Calculated properties

Within DFT-PBEsol, Fe2PtAu3Ir2 [No. 47] (-0.8% biaxial strain in the (010) plane) is found to have a net magnetic moment μ of 1.05 μB/atom.

Within MS1, triuranium octoxide [No. 65] (+0.75% biaxial strain in the (010) plane) is found to have a net magnetic moment μ of 0.18 μB/atom.

Within DFT (LDA), CuAgIrBr6 [No. 146] (+2.4% biaxial strain in the (0001) plane) (remark: doubtful: the smearing may have much effect on the result) is found to have a net magnetic moment μ of 0.06 μB/atom.

Within rev-vdW-DF2, Mo2V2STe7 [No. 156] (+0.5% uniaxial strain along [0001]) is found to have a net magnetic moment μ of 0.13 μB/atom.

V3Te4 [No. 12] (+1.5% shear strain between [100] and [010]) was studied in DFT-r2SCAN, where its net magnetic moment μ equals 0.96 μB/atom.

Within DFT-PBEsol, Co2NiCu2 [No. 12] is found to have a net magnetic moment μ of 0.73 μB/atom.

Within r2SCAN+rVV10, MnSe [R-3m] is found to have a net magnetic moment μ of 0.00 μB/atom.

Within DFT (LDA), titanium nitride [No. 187] (on the lattice of MoN) is found to have a net magnetic moment μ of 0.00 μB/atom.

Within DFT (LDA), manganese diselenide [No. 164] (spins 120° spiral) is found to have a net magnetic moment μ of 0.00 μB/atom. Experimentally, MnSe2 (P-3m1) has a saturation moment per atom of 1.3 μB (monolayer, film, approximate, MBE-grown on GaSe-seeded GaAs).

Within optB88-vdW, TlNiGaF6 [No. 149] is found to have a net magnetic moment μ of 0.22 μB/atom.

VCdI4 [C2/m] was studied in revTPSS, where its net magnetic moment μ equals 0.50 μB/atom.

NiCu [No. 221] (on the lattice of IrCu) was studied in DFT-r2SCAN, where its net magnetic moment μ equals 0.22 μB/atom.

CoNi2Cu2 [Imm2] was studied in DFT-r2SCAN, where its net magnetic moment μ equals 0.58 μB/atom.

Within DFT-PBEsol, MgVS2 [C2/m] is found to have a net magnetic moment μ of 0.00 μB/atom.

Within PBEsol+SOC, H8Ni3P2O12 [No. 14] is found to have a net magnetic moment μ of 0.24 μB/atom.

Am2O2BrCl [P4mm] (+2% biaxial strain in the (100) plane) was studied in DFT-r2SCAN, where its net magnetic moment μ equals 2.00 μB/atom.